Calculated properties

Compound, Case, Functional, Remark, Mean net Bader charge on the cations of cation layer 7 [e], Mean net Bader charge on the cations of cation layer 8 [e]
(001)-oriented polar orthorhombic Hf₀.₅Zr₀.₅O₂ (space group Pca2_1) between short-circuited (110)-oriented chromium electrodes, "8 cation planes thick, ordered alloy, bcc Cr strained to fit the film, abrupt single-domain model, polarization counted from cubic fluorite, planes counted from the interface that the polarization points away from", r2SCAN+rVV10, not checked against measurements; the electrode is strained by up to 5.4%, 2.67, 2.28